DFT results

With r2SCAN, we obtain for BaPtSi3 in I4mm a density of 7.02 g/cm³, an energy above competing phases of 14 meV/atom, a cohesive energy of 4.99 eV/atom and a states at Fermi level of 0.33 per eV per atom.

With r²SCAN+rVV10, we obtain for BaCdS₂ in #62 a density of 4.95 g/cm³, an energy above competing phases of 12 meV/atom and a cohesive energy of 4.06 eV/atom.

With r2SCAN, we obtain for Bi₁₆Sc₁₅ZrS₄₈ in #146 a density of 4.88 g/cm³, an energy above competing phases of 50 meV/atom, a cohesive energy of 4.31 eV/atom and a states at Fermi level of 0.00 per eV per atom.

Calculations on Y₁₆Bi₁₅CrO₄₈ in #1 with r2SCAN yield a density of 7.02 g/cm³ and a cohesive energy of 5.55 eV/atom.

With r2SCAN, we obtain for Rb₂TiTeO₆ in #146 a density of 4.61 g/cm³, an energy above competing phases of 9 meV/atom and a cohesive energy of 4.62 eV/atom.

With r2SCAN, we obtain for Ag3P2O7 in Imma a density of 4.85 g/cm³, an energy above competing phases of -12 meV/atom and a cohesive energy of 4.44 eV/atom.

With revTPSS, we obtain for Sc₄RhIn₃ in #123 a density of 6.38 g/cm³ and a states at Fermi level of 0.62 per eV per atom.

Calculations on Nb3Cr8Al in R3m with r2SCAN yield a density of 7.42 g/cm³, an energy above competing phases of 193 meV/atom, a cohesive energy of 4.11 eV/atom and a states at Fermi level of 0.55 per eV per atom.

With r²SCANh, we obtain for CaMg₁₅Zn₁₆S₃₂ in #119 a density of 3.02 g/cm³ and an energy above competing phases of 46 meV/atom.

With r2SCAN, we obtain for ThB₂C in #166 a density of 8.89 g/cm³, an energy above competing phases of -6 meV/atom, a cohesive energy of 7.08 eV/atom and a states at Fermi level of 0.17 per eV per atom.

When CuFeSe2 (eskebornite, Pm-3m) is measured, the density is 5.44 g/cm³ (calculated from X-ray cell). With r2SCAN, we obtain for copper iron diselenide in #111 a density of 5.53 g/cm³, an energy above competing phases of 25 meV/atom and a cohesive energy of 3.77 eV/atom.

Calculations on OsVTe3 in P21/m with r²SCAN+rVV10 yield a density of 8.10 g/cm³, an energy above competing phases of 283 meV/atom, a cohesive energy of 4.30 eV/atom and a states at Fermi level of 0.27 per eV per atom.

Calculations on Lu₂GeO₅ in #15 with r²SCAN+rVV10 yield a density of 7.89 g/cm³, an energy above competing phases of 39 meV/atom and a cohesive energy of 6.62 eV/atom.

Calculations on TmNiIn₄ in #63 with r2SCAN yield a density of 8.87 g/cm³, an energy above competing phases of 32 meV/atom and a states at Fermi level of 0.25 per eV per atom.

With r2SCAN, we obtain for GdCuAl₄ in #63 a density of 5.19 g/cm³, an energy above competing phases of 11 meV/atom, a cohesive energy of 4.12 eV/atom and a states at Fermi level of 0.26 per eV per atom.

With r2SCAN, we obtain for Ag2SnTe2S in Cc a density of 5.70 g/cm³ and a cohesive energy of 2.96 eV/atom.

Calculations on Y2AlTe in R-3m with r2SCAN yield a density of 4.88 g/cm³, an energy above competing phases of 147 meV/atom, a cohesive energy of 4.44 eV/atom and a states at Fermi level of 0.38 per eV per atom.

Calculations on KPr₂Te₃ in #164 with r²SCAN+rVV10 yield a density of 5.49 g/cm³, an energy above competing phases of 0 meV/atom and a states at Fermi level of 0.29 per eV per atom.

With r²SCAN+U, we obtain for NaCo3O6 in C2 a density of 4.32 g/cm³ and an energy above competing phases of 33 meV/atom.

With PBEsol, we obtain for Hf2TaC2 in C2/c a density of 13.34 g/cm³, an energy above competing phases of 60 meV/atom and a states at Fermi level of 0.35 per eV per atom.

With r²SCAN+rVV10, we obtain for K₂ZnSe₂ in #72 a density of 3.49 g/cm³, an energy above competing phases of -46 meV/atom and a cohesive energy of 3.01 eV/atom.

With r2SCAN, we obtain for ErRhSn in #189 (spin-restricted) a density of 10.55 g/cm³ and a states at Fermi level of 0.532 per eV per atom.

With r²SCAN+rVV10, we obtain for Ba4Hf3S10 in I4/mmm a density of 5.35 g/cm³, an energy above competing phases of 10 meV/atom and a cohesive energy of 5.71 eV/atom.

With r2SCAN, we obtain for NaLiZnP₂O₇ in #14 a density of 3.03 g/cm³, an energy above competing phases of -3 meV/atom and a cohesive energy of 4.93 eV/atom.

With r2SCAN, we obtain for CuAuSn in #194 a density of 11.71 g/cm³, an energy above competing phases of 257 meV/atom, a cohesive energy of 3.36 eV/atom and a states at Fermi level of 0.35 per eV per atom.

Calculations on Zn₂Ga₂O₅ in #160 with r2SCAN yield a density of 5.91 g/cm³, an energy above competing phases of 89 meV/atom and a cohesive energy of 4.34 eV/atom.

With r²SCAN+rVV10, we obtain for Cu₂ZnSiTeSe₃ in #8 a density of 5.49 g/cm³, an energy above competing phases of 28 meV/atom and a cohesive energy of 3.56 eV/atom.

Calculations on Cs₂PtC₂H₂ in #12 with r2SCAN yield a density of 5.27 g/cm³ and a cohesive energy of 4.05 eV/atom.

With r2SCAN, we obtain for La₁₆Al₁₃ in #189 a density of 5.21 g/cm³, an energy above competing phases of 5 meV/atom, a cohesive energy of 4.20 eV/atom and a states at Fermi level of 0.71 per eV per atom.

Calculations on NaInTe2 in I-42d with r2SCAN yield a density of 4.25 g/cm³, an energy above competing phases of -15 meV/atom and a cohesive energy of 2.76 eV/atom.

Calculations on Ag3GeTe4 in Pm-3m with r²SCAN+rVV10 yield a density of 7.67 g/cm³, an energy above competing phases of 36 meV/atom, a cohesive energy of 2.98 eV/atom and a states at Fermi level of 0.47 per eV per atom.

Calculations on Ta3CAs in Cmcm (no spin) with r2SCAN yield a density of 14.28 g/cm³, a cohesive energy of 7.39 eV/atom and a states at Fermi level of 0.387 per eV per atom.